First-principles data

At the DFT-PBEsol level, CaCoAgSi2 (I-4m2) shows an elastic constant C13 of 82.41 GPa, an elastic constant C33 of 179.6 GPa, an elastic constant C44 of 60.82 GPa, a largest spin moment on one atom of 0.607 μB, a Poisson's ratio (Hill average) of 0.292 and a longitudinal speed of sound in a polycrystal of 5.713 km/s.
According to DFT-r2SCAN, Al2Fe9Ge (P-3m1) has an elastic constant C13 of 74.48 GPa, an elastic constant C33 of 324.2 GPa, an elastic constant C44 of 59.18 GPa, a largest spin moment on one atom of 2.604 μB, a Poisson's ratio (Hill average) of 0.310 and a longitudinal speed of sound in a polycrystal of 5.950 km/s.
According to DFT-PBEsol, ZnCsP (P-6m2) has an elastic constant C13 of 9.77 GPa, an elastic constant C33 of 63.08 GPa, an elastic constant C44 of 15.45 GPa, a Poisson's ratio (Hill average) of 0.232, a longitudinal speed of sound in a polycrystal of 3.940 km/s and a transverse speed of sound in a polycrystal of 2.327 km/s.
According to DFT-PBEsol, NaSbTe2 (R3m) has an elastic constant C13 of 18.77 GPa, an elastic constant C33 of 52.71 GPa, an elastic constant C44 of 10.21 GPa, a Poisson's ratio (Hill average) of 0.306, a longitudinal speed of sound in a polycrystal of 3.080 km/s and a transverse speed of sound in a polycrystal of 1.629 km/s.
According to DFT-r2SCAN, NiRu2Ti (P4/mmm) (keeping the WRu2Ni lattice) has an elastic constant C13 of 212.0 GPa, an elastic constant C33 of 271.8 GPa, an elastic constant C44 of 153.8 GPa, a largest spin moment on one atom of 0.000 μB, a Poisson's ratio (Hill average) of 0.321 and a longitudinal speed of sound in a polycrystal of 6.129 km/s.
At the DFT-PBEsol level, KIrSe2 (R-3m) (on the lattice of KIrS2) shows an elastic constant C13 of 87.07 GPa, an elastic constant C33 of 109.1 GPa, an elastic constant C44 of 59.50 GPa, a Poisson's ratio (Hill average) of 0.327, a longitudinal speed of sound in a polycrystal of 4.539 km/s and a transverse speed of sound in a polycrystal of 2.301 km/s.
At the DFT-r2SCAN level, VCa2O4 (I4/mmm) shows an elastic constant C13 of 111.8 GPa, an elastic constant C33 of 261.6 GPa, an elastic constant C44 of 89.94 GPa, a largest spin moment on one atom of 0.815 μB, a Poisson's ratio (Hill average) of 0.272 and a longitudinal speed of sound in a polycrystal of 8.470 km/s.
According to DFT-PBEsol, InAu2Gd2 (P4/mbm) has an elastic constant C13 of 70.37 GPa, an elastic constant C33 of 112.2 GPa, an elastic constant C44 of 46.11 GPa, a largest spin moment on one atom of 6.991 μB, a Poisson's ratio (Hill average) of 0.323 and a longitudinal speed of sound in a polycrystal of 3.361 km/s.
At the DFT-PBEsol level, CuPdV2 (P4/mmm) shows an elastic constant C13 of 158.8 GPa, an elastic constant C33 of 304.7 GPa, an elastic constant C44 of 123.6 GPa and a Poisson's ratio (Hill average) of 0.332.
According to DFT-r2SCAN, PdCaAs (P-6m2) has an elastic constant C13 of 51.08 GPa, an elastic constant C33 of 63.12 GPa, an elastic constant C44 of 30.52 GPa, a Poisson's ratio (Hill average) of 0.327, a longitudinal speed of sound in a polycrystal of 4.394 km/s and a transverse speed of sound in a polycrystal of 2.227 km/s.
According to DFT-PBEsol, Ni2CrCa5O8 (P4/mmm) has an elastic constant C13 of 91.16 GPa, an elastic constant C33 of 196.8 GPa, an elastic constant C44 of 59.87 GPa, a largest spin moment on one atom of 2.625 μB, a Poisson's ratio (Hill average) of 0.285 and a longitudinal speed of sound in a polycrystal of 7.189 km/s.
According to rev-vdW-DF2, IrTeF (P3m1) has an elastic constant C13 of 39.78 GPa, an elastic constant C33 of 50.61 GPa, an elastic constant C44 of 21.57 GPa and a Poisson's ratio (Hill average) of 0.306.
At the DFT-PBEsol level, SnSc2ZnO6 (R3) shows an elastic constant C13 of 109.9 GPa, an elastic constant C33 of 229.2 GPa, an elastic constant C44 of 59.67 GPa, a Poisson's ratio (Hill average) of 0.332, a longitudinal speed of sound in a polycrystal of 6.932 km/s and a transverse speed of sound in a polycrystal of 3.479 km/s.
According to DFT-PBEsol, ZnLi2SiTe4 (I-4) has an elastic constant C13 of 27.09 GPa, an elastic constant C33 of 39.36 GPa, an elastic constant C44 of 18.11 GPa, a Poisson's ratio (Hill average) of 0.329, a longitudinal speed of sound in a polycrystal of 3.220 km/s and a transverse speed of sound in a polycrystal of 1.627 km/s.
At the DFT-PBEsol level, NbBaP2 (R-3m) shows an elastic constant C13 of 67.25 GPa, an elastic constant C33 of 178.0 GPa, an elastic constant C44 of 80.55 GPa, a Poisson's ratio (Hill average) of 0.253, a longitudinal speed of sound in a polycrystal of 5.342 km/s and a transverse speed of sound in a polycrystal of 3.072 km/s.
At the DFT-PBEsol level, InKCl3 (R-3) shows an elastic constant C13 of 14.01 GPa, an elastic constant C33 of 20.51 GPa, an elastic constant C44 of 6.60 GPa, a Poisson's ratio (Hill average) of 0.363, a longitudinal speed of sound in a polycrystal of 3.067 km/s and a transverse speed of sound in a polycrystal of 1.423 km/s.
According to DFT-HSE06, Zr2FeIr2CoGa2 (P-4m2) has an elastic constant C13 of 146.3 GPa, an elastic constant C33 of 291.5 GPa, an elastic constant C44 of 115.7 GPa, a largest spin moment on one atom of 1.656 μB, a Poisson's ratio (Hill average) of 0.288 and a longitudinal speed of sound in a polycrystal of 5.327 km/s.
According to DFT-r2SCAN, PbIn2Ca (P4/mmm) has an elastic constant C13 of 32.18 GPa, an elastic constant C33 of 64.41 GPa, an elastic constant C44 of 18.62 GPa, a Poisson's ratio (Hill average) of 0.316, a longitudinal speed of sound in a polycrystal of 3.018 km/s and a transverse speed of sound in a polycrystal of 1.567 km/s.
According to DFT-PBEsol, NiCo2Fe5 (R3m) has an elastic constant C13 of 112.0 GPa, an elastic constant C33 of 411.4 GPa, an elastic constant C44 of 79.73 GPa, a largest spin moment on one atom of 2.633 μB, a Poisson's ratio (Hill average) of 0.311 and a longitudinal speed of sound in a polycrystal of 6.240 km/s.
At the DFT-PBEsol level, InV2FeN (P4/mmm) shows an elastic constant C13 of 132.2 GPa, an elastic constant C33 of 308.6 GPa, an elastic constant C44 of 113.4 GPa, a largest spin moment on one atom of 1.694 μB, a Poisson's ratio (Hill average) of 0.300 and a longitudinal speed of sound in a polycrystal of 6.519 km/s.
According to DFT-HSE06, CuPt4Co3 (P4/mmm) has an elastic constant C13 of 166.8 GPa, an elastic constant C33 of 213.0 GPa, an elastic constant C44 of 81.31 GPa, a largest spin moment on one atom of 2.482 μB, a Poisson's ratio (Hill average) of 0.346 and a longitudinal speed of sound in a polycrystal of 4.191 km/s.
According to DFT-PBEsol, La2FeIr4Ge3 (P-4m2) (remark: not the ground state) has an elastic constant C13 of 132.7 GPa, an elastic constant C33 of 236.9 GPa, an elastic constant C44 of 61.25 GPa, a largest spin moment on one atom of 2.530 μB, a Poisson's ratio (Hill average) of 0.341 and a longitudinal speed of sound in a polycrystal of 4.480 km/s.
According to DFT-r2SCAN, RuMoSi (P-6m2) has an elastic constant C13 of 106.0 GPa, an elastic constant C33 of 499.1 GPa, an elastic constant C44 of 81.25 GPa, a Poisson's ratio (Hill average) of 0.342, a longitudinal speed of sound in a polycrystal of 6.630 km/s and a transverse speed of sound in a polycrystal of 3.246 km/s.
According to DFT-PBEsol, Bi2NiMn6 (P-62m) (remark: not the ground state) has an elastic constant C13 of 55.03 GPa, an elastic constant C33 of 65.41 GPa, an elastic constant C44 of 39.56 GPa, a largest spin moment on one atom of 3.358 μB, a Poisson's ratio (Hill average) of 0.343 and a longitudinal speed of sound in a polycrystal of 3.270 km/s.
At the optB88-vdW level, PtPd2Tl (P4/mmm) shows an elastic constant C13 of 132.9 GPa, an elastic constant C33 of 162.8 GPa, an elastic constant C44 of 56.56 GPa, a Poisson's ratio (Hill average) of 0.392, a longitudinal speed of sound in a polycrystal of 3.575 km/s and a transverse speed of sound in a polycrystal of 1.507 km/s.
At the DFT-PBEsol level, BaLiSeF (P4/nmm) shows an elastic constant C13 of 33.32 GPa, an elastic constant C33 of 54.03 GPa, an elastic constant C44 of 33.28 GPa, a Poisson's ratio (Hill average) of 0.253, a longitudinal speed of sound in a polycrystal of 4.070 km/s and a transverse speed of sound in a polycrystal of 2.340 km/s.
According to DFT-r2SCAN, Al8Fe4La (I4/mmm) (at 5 GPa) has an elastic constant C13 of 51.66 GPa, an elastic constant C33 of 300.4 GPa, an elastic constant C44 of 70.58 GPa, a largest spin moment on one atom of 2.004 μB, a Poisson's ratio (Hill average) of 0.217 and a longitudinal speed of sound in a polycrystal of 7.090 km/s.
At the DFT-PBEsol level, IrCs2F6 (P-3m1) shows an elastic constant C13 of 13.72 GPa, an elastic constant C33 of 26.57 GPa, an elastic constant C44 of 8.44 GPa, a largest spin moment on one atom of 0.555 μB, a Poisson's ratio (Hill average) of 0.314 and a longitudinal speed of sound in a polycrystal of 2.450 km/s.
At the r2SCAN+D3(BJ) level, LuHBrI (P-3m1) shows an elastic constant C13 of 6.17 GPa, an elastic constant C33 of 31.67 GPa, an elastic constant C44 of 6.72 GPa and a Poisson's ratio (Hill average) of 0.248.
According to DFT-PBEsol, Mg3ZnSTe3 (R3m) has an elastic constant C13 of 28.30 GPa, an elastic constant C33 of 75.08 GPa, an elastic constant C44 of 12.63 GPa, a median energy of the optical transitions of 4.897 eV, a Poisson's ratio (Hill average) of 0.340 and a longitudinal speed of sound in a polycrystal of 4.014 km/s.
According to PBEsol+D3(BJ), RbCsH2 (P4/mmm) has an elastic constant C13 of -1.17 GPa, an elastic constant C33 of 54.55 GPa, an elastic constant C44 of 7.65 GPa, a Poisson's ratio (Hill average) of 0.191, a longitudinal speed of sound in a polycrystal of 2.993 km/s and a transverse speed of sound in a polycrystal of 1.849 km/s.
According to DFT-r2SCAN, RhNaS2 (P-3m1) has an elastic constant C13 of 40.66 GPa, an elastic constant C33 of 102.3 GPa, an elastic constant C44 of 32.40 GPa, a Poisson's ratio (Hill average) of 0.268, a longitudinal speed of sound in a polycrystal of 5.424 km/s and a transverse speed of sound in a polycrystal of 3.053 km/s.